Crystal  Symmetry  Method  Result
G-phase Hf6Pd16Si7(111) surface  -  r²SCAN  γ_surf 1.85 J m⁻²
Li3FeO4  I-43m  r2SCAN+U  calculated density 3.56 g cm⁻³; decomposition energy (negative if stable) 15 meV per atom